First-principles data

SSeTa [P3m1, #156], at the lattice parameters of HfSSe
functional: PBE+D3(BJ)
mean NN distance: 2.566 Å
avg. NN distance at the Ta site (6 neighbors): 2.586 Å

alpha-SnO [P4/nmm], +3.6% biaxial strain in the (001) plane, other dimensions held
functional: PBE+D3(BJ)
mean NN distance: 2.279 Å
minimum distance from O to its nearest neighbors: 2.279 Å
longest O bond length in the first coordination shell: 2.279 Å

SrAg2As2 [I4/mmm], on the lattice of SrNi2As2
functional: PBE
mean NN distance: 2.601 Å
avg. NN distance at the Ag site (4 neighbors): 2.547 Å

N6W5 [P63/mcm, #193], at the lattice parameters of Nb5N6
functional: PBE
mean NN distance: 2.151 Å
avg. NN distance at the W site (6 neighbors): 2.167 Å

CaGe2Pd2 [I4/mmm, #139], +3% biaxial strain parallel to (001), zero out-of-plane strain
functional: r²SCAN
mean NN distance: 2.704 Å
minimum distance from Ge to its nearest neighbors: 2.536 Å
longest Ge bond length in the first coordination shell: 2.606 Å

AlGa3In2N6 [Cm, #8], +1.5% biaxial strain parallel to (100), zero out-of-plane strain
functional: PBEsol
mean NN distance: 1.963 Å
minimum distance from In to its nearest neighbors: 2.101 Å
longest In bond length in the first coordination shell: 2.192 Å

ScTaTi4 [F-43m], on the lattice of ScTaV4
functional: PBE
mean NN distance: 2.698 Å
avg. NN distance at the Ti site (6 neighbors): 2.563 Å

tantalum(IV) selenide (TaSe2), atomically thin sheet, at the lattice parameters of TaS2
functional: PBE
mean NN distance: 2.594 Å
out-of-plane distance between the outermost atoms: 3.422 Å
avg. NN distance at the Se site (3 neighbors): 2.594 Å

Ge2K2Se5 [P21/m, #11], +6.75% shear, axes [001] and [010]
functional: PBE
mean NN distance: 2.568 Å
minimum distance from Ge to its nearest neighbors: 2.303 Å
longest Ge bond length in the first coordination shell: 2.427 Å

LaPTe3 [P21/m], on the lattice of LaAsTe3
functional: PBE
mean NN distance: 2.676 Å
avg. NN distance at the P site (3 neighbors): 2.541 Å

HfS2Se6Sn3, atomically thin sheet, biaxial strain ε∥ = +0.75%
functional: PBEsol
mean NN distance: 2.648 Å
out-of-plane distance between the outermost atoms: 3.205 Å
minimum distance from Sn to its nearest neighbors: 2.621 Å
longest Sn bond length in the first coordination shell: 2.713 Å

dichromium trisulfide (Cr2S3) [R-3, #148], at the lattice parameters of Cr2Se3
functional: PBEsol
mean NN distance: 2.399 Å
avg. NN distance at the S site (4 neighbors): 2.433 Å

Au3S2Tl [C2/m, #12], at the lattice parameters of KAu3S2
functional: r²SCAN
mean NN distance: 2.466 Å
avg. NN distance at the Tl site (9 neighbors): 3.367 Å

ordered Ge0.375Si0.625 [Amm2, #38], +2% biaxial strain parallel to (100), zero out-of-plane strain
functional: PBEsol
mean NN distance: 2.402 Å
minimum distance from Ge to its nearest neighbors: 2.412 Å
longest Ge bond length in the first coordination shell: 2.474 Å

K2Mn2O3 [P21/c, #14], -2.25% biaxial strain parallel to (100), zero out-of-plane strain
functional: PBE
mean NN distance: 2.191 Å
minimum distance from O to its nearest neighbors: 1.996 Å
longest O bond length in the first coordination shell: 2.121 Å

AlAs4Ga2In [Cm, #8], at the lattice parameters of InGa2AlP4
functional: PBE
mean NN distance: 2.404 Å
avg. NN distance at the As site (4 neighbors): 2.434 Å